Computed values

SiH3(NMe2) adsorbed on Ge(111), with one Cl on each top Ge atom, coverage 0.80 per nm², intact / r2SCAN+rVV10 / deformation energy of the surface: 0.00 eV / deformation energy of the adsorbate: 0.00 eV / interaction energy of the deformed adsorbate and surface: -0.37 eV / nonlocal dispersion term of the adsorption energy: -0.22 eV
rhodium monosilicide (space group Pnma), vacancy-mediated migration of Ge, on Si's site, paired with a vacancy of Si, axes b < a < c / PBEsol on r2SCAN geometries (remark: the same calculation in r2SCAN missed its lab check) / activation energy of diffusion at a fixed vacancy concentration: 0.95 eV
pristine Mo(110) slab, band of the bend of CH bonded to two C and Co (mixed with the C-C stretch of CH bonded to two C and Co; the highest in wavenumber of 6 such; 2 modes per cell) at the reacting site after the step CoCp(CO)2 → Co(C5H5)(CO)* + CO*, 1.1 nm² cell / r2SCAN+rVV10 (remark: the product may have lower forms) / share of the named motion in the band: 59 %
Si-site Co at the commensurate tetragonal MoSi2(110)/TiN(111) heterointerface, Ti-terminated on the TiN side, most stable site, one solute atom per 0.71 nm², matched at 4:9 surface cells, rotated by 0.1°, TiN strained by 0.9% and 0.6% / r2SCAN (remark: an idealized interface, with no sites tried inside the TiN) / Voronoi volume of the Co solute: 14.0 Å³
wurtzite GaN (space group P63mc), Fe on Ga's site next to P on N's site, charge 0, spin 5/2, about C3v symmetry, nucleus: Ga with 4 N at 1.93 to 1.96 Å, 2.94 Å from the atom with the most spin, mean of 3 alike / PBEsol on HSE06 geometries (remark: the isotropic part lacks core polarization) / isotropic ⁶⁹Ga hyperfine coupling a: 9.32 MHz / axial ⁶⁹Ga hyperfine coupling b (A∥ = a + 2b): 1.06 MHz
amorphous mixed oxide of indium, gallium and zinc in the atomic proportions 1:3:2, In atom (bonded to 4 O; to 5 O without the defect; 2.63 Å from the defect) at interstitial H (charge -1; as a hydroxyl; nearest metals Ga at 2.4 Å, Zn at 2.5 Å, In at 2.6 Å, Zn at 2.8 Å and Zn at 2.8 Å) / r2SCAN (remark: not checked against measurements; a learned potential made the glass; metals trap two of the electrons, and in HSE06 such forms are almost never as stable as charge +1; without the cell's charged background, about 0.2 eV higher per unit of positive charge; with the core hole its sign may differ) / initial-state In 1s binding-energy shift (relative to its element's mean in the defect-free film): 0.61 eV / initial-state In 1s binding-energy shift (relative to the same atom without the defect): 0.56 eV
the gas-phase protolysis TiCpCl3 + HI → TiCpCl2I + HCl / r2SCAN-D4//ωB97X-D3(BJ) (remark: the same calculation in ωB97M-V missed its lab check on transition metals' reaction enthalpies) / reaction enthalpy at 298 K: 9.6 kJ/mol
SnO2 (P42/mnm) at a substitutional I doping level of 5.7×10²⁰/cm³ (1.04% of O positions), periodic array of neutral dopants, at the undoped r2SCAN lattice, site symmetry m, no spin-orbit coupling / r2SCAN (remark: not checked against measurements; another form is close in energy, and other methods may prefer it) / calculated mean energy of the impurity band in the gap (above the valence band edge): 0.20 eV / calculated bottom of the impurity band in the gap (above the valence band edge): 0.18 eV / calculated top of the impurity band in the gap (above the valence band edge): 0.22 eV / filling of the impurity band in the gap: 100 % / share on I of the impurity band in the gap: 34 % / share on I's neighbors of the impurity band in the gap: 2 %
AlH(CH3)2 on Al-precovered (17.1 nm⁻²), Al-terminated Al3Ti(110), 1.4 nm² cell / RPBE//rev-vdW-DF2 (remark: the same calculation in rev-vdW-DF2 missed its lab check on clean surfaces) / adsorption energy (negative if bound): -0.65 eV
Co at the Σ17 (410)[001] symmetric tilt grain boundary in fcc Cu, substituting for Cu, 1.26 solute atoms per nm² / LDA + Landauer transport (remark: the same calculation in r2SCAN missed its lab check on pure metals' clean boundaries; the functionals differ widely on the added resistance; what a magnetic solute adds depends strongly on the functional; may not be converged) / specific resistance of one spin channel alone (spin up): 0.270 fΩ m² / specific resistance of one spin channel alone (spin down): 0.724 fΩ m²
rutile (titanium(IV) oxide), Mn_Ti defect, charge -1, spin 2, about D2h symmetry, nucleus: O with 2 Ti at 1.89 to 1.98 Å and 1 Mn at 1.95 Å, 1.95 Å from the atom with the most spin, mean of 4 alike / r2SCAN on HSE06 geometries (remark: in a test radical the isotropic part was over 25% off the all-electron value) / isotropic ¹⁷O hyperfine coupling a: -2.05 MHz / axial ¹⁷O hyperfine coupling b (A∥ = a + 2b): 1.62 MHz
Ir(111) slab with a p(2×2) array of O adatoms in threefold fcc positions (¼ monolayer), C atom (bonded to H, 2 C and Ir; one of 7 alike) of intact adsorbed (1,5-cyclooctadiene)(ethylcyclopentadienyl)iridium, coverage 0.98 per nm² / r2SCAN ΔSCF on r2SCAN+rVV10 geometries (remark: its lab check passed, but had no case like this; the hole is probably overscreened in this small cell; a charge-transfer final state, so the main line may lie higher) / core-level C 1s binding energy (from the Fermi level, calibrated to one measured line): 284.58 eV